First-principles data

rhombohedral NaLiSn2Br6 (R3) by PET-MAD-S 1.6 (machine-learned potential) (remark: without LO-TO splitting) → maximum zone-center phonon frequency (no LO-TO splitting) 212 1/cm